DFT results

β-Si3N4(0001) with 6.0 NH2 and 6.0 NH per nm², band of the bend of NH bonded to two Si (mixed with the torsion of NH2 bonded to Si; the lower in wavenumber of 2 such; one mode per cell) at the reacting site before the step N-H* + N-HfCl3* → (N)2HfCl2* + HCl (earlier: HfCl4 binds at N-H and loses Cl as HCl), 1.5 nm² cell | rev-vdW-DF2 (remark: such values missed their lab check in r2SCAN+rVV10) | harmonic wavenumber 679 cm-1
C [Fd$\bar{3}$m], Se$_\text{C}$, net charge: +1, unpaired electrons: 1, free-carrier scattering omitted | r2SCAN + T-matrix and Boltzmann transport (remark: this method missed its lab check on dopants that give free carriers; leaves out scattering by the defect's spin or reorientation) | threshold defect concentration (lowering the lattice thermal conductivity at 300 K by 10%) 7.1e+17 cm⁻³ | threshold defect concentration (lowering the lattice thermal conductivity at 300 K by 50%) 1.1e+19 cm⁻³
adlayer of vtms on Al/Cu-terminated η2-CuAl(001) (axes b < c < a), 1.23 nm² cell, vtms: vinyltrimethylsilane, SiC5H12 | RPBE//rev-vdW-DF2 (remark: not checked against measurements; the surface itself rearranges; a forced packing, past saturation) | mean adsorption energy per adsorbate (negative if bound) (4.1 per nm²) 1.73 eV
amorphous indium zinc oxide with an atomic In:Zn ratio of 5:1, O atom (neighbours In at 2.12 Å (which has 5 O), In at 2.18 Å (5 O), In at 2.18 Å (6 O), In at 2.24 Å (6 O)), melt-quench model no. 5, without defects, 1 eV smearing, energy calibration from the experimental ZnO peak position | r2SCAN with half a core hole (remark: such values missed their lab check; a learned potential made the glass) | onset of the O K-edge absorption (where the cross-section reaches 0.25 Mb) 531.35 eV | centroid of the O K-edge absorption (over 528 to 548 eV) 538.55 eV | peak energy of the O K-edge absorption (1st of 3 peaks) 533.4 eV | peak energy of the O K-edge absorption (2nd of 3 peaks) 537.8 eV | peak energy of the O K-edge absorption (3rd of 3 peaks) 540.4 eV
interstitial H near the interface of Al2O3 on Ge(001), 0.9 Å into the amorphous Al2O3 from interface 1, the upper (001) face of Ge against Al2O3, bonded to 1 O at charge +1, bonded to 1 O at charge -1 | TASK (remark: one site in one model; includes a wider rearrangement of the stack; the H stays a proton, with its electrons on the stack's own atoms; the same calculation in HSE06 missed its lab check) | effective correlation energy U (charge 0) -0.66 eV
HI(ads) → H(ads) + I(ads) over Ru(0001) at 5.9 nm⁻² C$_{2}$H$_{5}$ precoverage, A = 1.02 nm² | RPBE//rev-vdW-DF2 (remark: not checked against measurements) | reaction energy (each species adsorbed separately) -1.52 eV
CH$_{3}$ adsorbed on the (110) face of molybdenum with an existing adlayer of 2.3 EtCp/nm², A = 1.75 nm² | rev-vdW-DF2 (remark: this method missed its lab check on clean surfaces; the clean surface's cell may differ in width) | change in adsorption energy from the clean surface (positive if weaker) 0.17 eV
HCO adsorbed on Ir(111) precovered with 1.9 acac per nm², 1.61 nm² cell, acac: acetylacetonate | RPBE//rev-vdW-DF2 (remark: the same calculation in rev-vdW-DF2 missed its lab check on clean surfaces; the clean surface's cell may differ in width) | change in adsorption energy from the clean surface (positive if weaker) 0.02 eV
amorphous In-Ga-Zn oxide (In:Ga:Zn = 2:3:1), O atom (bonded to 4 In; 2.87 Å from the defect) at an O vacancy (charge 0; the missing O was bonded to 2 In, 1 Ga and 1 Zn; nearest metals Zn at 1.6 Å, Ga at 1.7 Å, In at 2.4 Å, In at 2.6 Å and In at 3.5 Å) | LAK on r2SCAN geometries (remark: such values missed their lab check; a learned potential made the glass) | quadrupole coupling C_Q of ¹⁷O -1.29 MHz
interstitial H near SiO$_{2}$ on Si-strained Si$_{0.5}$Ge$_{0.5}$(001), 4.0 Å into the Si0.5Ge0.5 from interface 2, bonded to 2 Si at charge +1, bonded to 1 Si at charge -1, Fermi level at the VBM of Si0.5Ge0.5, against H2 molecules | HSE06 (remark: one site in one model; not checked against measurements) | formation energy (charge 0) 1.67 eV | formation energy (charge -1) 1.78 eV
Ru substituting for Si at the (131) twin boundary in C54 TiSi$_{2}$, solute coverage 1.37 nm⁻², axes a < b < c | RPBE (remark: not checked against measurements) | segregation energy from the same sort of site in bulk TiSi2 (negative if bound) (most stable site) -1.34 eV
the reaction Al(CH3)3* + WOF4* → Al(CH3)3F* + WOF3* on W(110) | rev-vdW-DF2 (remark: this method puts whole depositions too far uphill; a pose with a barely broken bond is lower) | reaction energy (each species adsorbed separately) -0.59 eV
acetic acid-aided breaking of the Si-N bond in SiF$_{3}$-N(SiH$_{3}$)$_{2}$, a cluster representing silicon nitride, by water in aqueous solution, associative pathway, 3 additional explicit waters, etchant concentration 1 mol/L | r2SCAN-D4/SMD//B3LYP-D4 (remark: this method missed its lab check; ωB97M-V's Si-N barriers are far below those from measured etch rates) | Gibbs energy barrier at 25 °C (largest rise from the reactants or any minimum reached first) 35.8 kJ/mol | log10 of the Eyring rate per bond in s⁻¹ (25 °C, 1 mol/L of etchant) 6.5
zinc-blende Si$_{0.5}$Ge$_{0.5}$, Ta$_\text{Si}$, an ordered alloy, charge 0, spin 1/2, about D2d symmetry, nucleus: Si with 4 Ge at 2.39 to 2.40 Å, 7.87 Å from the atom with the most spin, mean of 8 alike | DD-PBE0 on HSE06 geometries | net spin on the atom (in its Voronoi cell) 0.001 electrons
cluster of 3 aluminum atoms on hydroxylated monoclinic HfO$_{2}$($\bar{1}$11) with 2.3 terminal OH per nm² and 2.3 bridging OH per nm² | r2SCAN+rVV10 (remark: this method missed its lab check; reactions weren't searched for, so a lower one may exist) | energy of a form that breaks surface bonds, relative to the lowest intact form -1.69 eV
amorphous In-Zn oxide (In:Zn = 1:5), O atom (bonded to 1 In and 3 Zn; 3.19 Å from the defect) at an O vacancy (charge 0; the missing O was bonded to 2 In and 2 Zn; nearest metals Zn at 1.7 Å, In at 1.9 Å, In at 2.3 Å, Zn at 2.3 Å and Zn at 2.9 Å) | r²SCAN (remark: not checked against measurements; a learned potential made the glass; it may ionize in a larger cell; with the core hole its sign may differ) | initial-state O 1s binding-energy shift (relative to its element's mean in the defect-free film) -0.24 eV | initial-state O 1s binding-energy shift (relative to the same atom without the defect) -0.07 eV